Simulation summary

compound & system & theory & remark & log10 of the reaction rate per bond in s⁻¹ at 400 °C, in equilibrium with the gas at 1 bar & log10 of the reaction rate per bond in s⁻¹ at 900 °C, in equilibrium with the gas at 1 bar \\
\hline
hydrogenated a-Si containing 10 atomic percent hydrogen (represented by H$_{12}$Si$_{108}$) & reaction Si-Si + H2O → Si-OH + H-Si of one molecule with one Si-Si bond, at one 2.45 Å bond picked for a low transition state, with the attacked Si bonded to 1 H and 3 Si, and the leaving Si to 4 Si at angles of 109°, 119° and 122° to the bond & transition-state theory on r2SCAN+rVV10 & not checked against measurements; a learned potential made the glass; some cells of the glass have a lower form; no tunnelling or back reaction & 0.4 & 2.5 \\